Simulation summary

At the ωB97X-D3(BJ) level, gaseous MgH(NH2)⁻ (doublet, anion of: amidohydridomagnesium) (remark: the ion is at best metastable) shows an energy of zero-point vibrations of 0.749 eV, a lowest harmonic frequency of 238 1/cm and a harmonic wavenumber of the highest-frequency mode of 3634 1/cm. At the ωB97X-D3(BJ) level, gaseous SiCl2(PH3)⁺ (doublet, cation of: dichloro(phosphine)silicon) shows an energy of zero-point vibrations of 0.870 eV, a lowest harmonic frequency of 100 1/cm and a harmonic wavenumber of the highest-frequency mode of 2571 1/cm. At the ωB97X-D3(BJ) level, gaseous ZrCl3(OSiH3) (name: trichloro(siloxo)zirconium) shows an energy of zero-point vibrations of 0.912 eV. At the ωB97X-D3(BJ) level, gaseous SiCl3(NHMe)⁺ (doublet, cation of: trichloro(methylamino)silane) shows an energy of zero-point vibrations of 1.614 eV. According to ωB97X-D3(BJ), gaseous WH3⁻ (quintet, anion of: tungsten trihydride) has an energy of zero-point vibrations of 0.371 eV. At the ωB97X-D3(BJ) level, gaseous AlBr⁻ (doublet, anion of: aluminium monobromide) shows an energy of zero-point vibrations of 0.017 eV and an ω$_{e}$ of 275 1/cm. According to ωB97X-D3(BJ), gaseous Ta(OH) (name: hydroxotantalum) has an energy of zero-point vibrations of 0.303 eV. According to ωB97X-D3(BJ), gaseous SiH(vinyl)⁻ (doublet, anion of: hydrido(vinyl)silicon) has an energy of zero-point vibrations of 1.290 eV, a lowest harmonic frequency of 311 1/cm and a harmonic wavenumber of the highest-frequency mode of 3174 1/cm. At the ωB97X-D3(BJ) level, gaseous NbCl4(NCO)⁻ (doublet, anion of: tetrachloro(isocyanato)niobium) shows an energy of zero-point vibrations of 0.488 eV, a lowest harmonic frequency of 19 1/cm and a harmonic wavenumber of the highest-frequency mode of 2337 1/cm. At the ωB97X-D3(BJ) level, gaseous Si(nPr)(OMe)3 (name: trimethoxy(propyl)silane) shows an energy of zero-point vibrations of 6.102 eV. At the ωB97X-D3(BJ) level, gaseous SbS2 (name: antimony disulfide) shows an energy of zero-point vibrations of 0.063 eV. At the ωB97X-D3(BJ) level, gaseous SI (name: sulfur monoiodide) shows an energy of zero-point vibrations of 0.027 eV and an ω$_{e}$ of 430 1/cm. According to ωB97X-D3(BJ), gaseous Hf(vinyl)4⁻ (doublet, anion of: tetravinylhafnium) has an energy of zero-point vibrations of 4.358 eV. According to ωB97X-D3(BJ), gaseous IrF(NH2)⁻ (triplet, anion of: amidofluoroiridium) has an energy of zero-point vibrations of 0.692 eV, a lowest harmonic frequency of 131 1/cm and a harmonic wavenumber of the highest-frequency mode of 3586 1/cm. At the ωB97X-D3(BJ) level, gaseous NbO(OMe) (name: methoxooxoniobium) shows an energy of zero-point vibrations of 1.208 eV, a lowest harmonic frequency of 88 1/cm and a harmonic wavenumber of the highest-frequency mode of 3116 1/cm. At the ωB97X-D3(BJ) level, gaseous NbO2Cl⁺ (doublet, cation of: chlorodioxoniobium) shows an energy of zero-point vibrations of 0.174 eV. According to ωB97X-D3(BJ), gaseous WCp(NO)⁺ (doublet, cation of: (cyclopentadienyl)(nitrosyl)tungsten) has an energy of zero-point vibrations of 2.543 eV. At the ωB97X-D3(BJ) level, gaseous NiCl(NH2) (name: amidochloronickel) shows an energy of zero-point vibrations of 0.700 eV, a lowest harmonic frequency of 104 1/cm and a harmonic wavenumber of the highest-frequency mode of 3661 1/cm. At the ωB97X-D3(BJ) level, gaseous InMe(NEt2)⁺ (singlet, cation of: (diethylamido)(methyl)indium) shows an energy of zero-point vibrations of 4.775 eV. At the ωB97X-D3(BJ) level, gaseous TeCl(NH2)⁺ (doublet, cation of: amidochlorotellurium) shows an energy of zero-point vibrations of 0.705 eV, a lowest harmonic frequency of 151 1/cm and a harmonic wavenumber of the highest-frequency mode of 3674 1/cm. According to ωB97X-D3(BJ), gaseous ZnHCl⁻ (doublet, anion of: chlorohydridozinc) has an energy of zero-point vibrations of 0.137 eV. At the ωB97X-D3(BJ) level, gaseous RhH(PF3)3 (name: hydridotris(trifluorophosphine)rhodium) shows an energy of zero-point vibrations of 1.079 eV. According to ωB97X-D3(BJ), gaseous VO(NH2)3⁺ (doublet, cation of: triamidooxovanadium) has an energy of zero-point vibrations of 2.178 eV. At the ωB97X-D3(BJ) level, gaseous Sn(CF3) (name: (trifluoromethyl)tin) shows an energy of zero-point vibrations of 0.344 eV, a lowest harmonic frequency of 123 1/cm and a harmonic wavenumber of the highest-frequency mode of 1167 1/cm. According to ωB97X-D3(BJ), gaseous Si2H5(NiPr2) (name: (diisopropylamino)disilane) has an energy of zero-point vibrations of 6.513 eV. According to ωB97X-D3(BJ), gaseous SO3⁻ (doublet, anion of: sulfur trioxide) has an energy of zero-point vibrations of 0.307 eV. According to ωB97X-D3(BJ), gaseous SiH3(OSiMe3)⁺ (doublet, cation of: (trimethylsiloxy)silane) has an energy of zero-point vibrations of 3.779 eV. At the ωB97X-D3(BJ) level, gaseous Sb(NMe2)3 (name: tris(dimethylamido)antimony) shows an energy of zero-point vibrations of 6.729 eV. According to ωB97X-D3(BJ), gaseous SiF(OMe)⁺ (doublet, cation of: fluoro(methoxo)silicon) has an energy of zero-point vibrations of 1.235 eV, a lowest harmonic frequency of 61 1/cm and a harmonic wavenumber of the highest-frequency mode of 3227 1/cm. At the ωB97X-D3(BJ) level, gaseous dmae⁻ (singlet, anion of: 2-dimethylaminoethoxyl radical) shows an energy of zero-point vibrations of 3.796 eV. At the ωB97X-D3(BJ) level, gaseous Ti(C5Me5)(OMe)2⁺ (singlet, cation of: dimethoxo(pentamethylcyclopentadienyl)titanium) shows an energy of zero-point vibrations of 8.419 eV. At the ωB97X-D3(BJ) level, gaseous Mo(C4H6)(CO)4 (name: (butadiene)tetracarbonylmolybdenum) shows an energy of zero-point vibrations of 3.343 eV.